Computed values

With EAM (force field), we obtain for Fe3Co4Ni5 (space group Pmm2) (+0.5% biaxial strain in the (001) plane) a mean atomic volume of 11.2 Å³/atom.

With hybrid DFT (HSE06), we obtain for Al3 B2 In2 P7 (space group R3m, No. 160) (constrained to the In$_{2}$B$_{2}$Al$_{3}$As$_{7}$ lattice) a calculated band-gap energy of 0.72 eV.

Calculations on Ni1 O4 W1 (space group P2/c, No. 13) (+4.5% strain along [010], no Poisson relaxation) with hybrid DFT (HSE06) yield a total magnetic moment per atom of 0.33 μB/atom.

With hybrid DFT (HSE06), we obtain for Nb1 S1 Se5 Ti2 (space group P3m1, No. 156) (+2% equibiaxial strain in (0001)) a calculated band-gap energy of 0.00 eV.

With hybrid DFT (HSE06), we obtain for Au2 Cd1 Se3 Si1 Te1 (space group Cm, No. 8) a calculated minimum direct energy gap of 0.797 eV and a directionally averaged hole effective mass (harmonic mean) of 0.528 m_e.

With hybrid DFT (HSE06), we obtain for Al1 Pt1 Zr1 (space group P$\bar{6}$2m, No. 189) a calculated band-gap energy of 0.00 eV.

Calculations on Ba4 O10 Zr3 (space group I4/mmm, No. 139) with mBJ (remark: doubtful) yield a directionally averaged hole effective mass (harmonic mean) of 1.753 m_e.

Calculations on Cu5 Ni4 Ti1 (space group P4/mmm, No. 123) with DFT (PBEsol) yield a ρ$_{calc}$ of 8.737 g/cc, an average distance from each atom to its closest neighbor of 2.436 Å, a unit cell dimension a of 2.844 Å, a c of 14.11 Å and an average distance from the Cu site to its first coordination shell of 2.419 Å.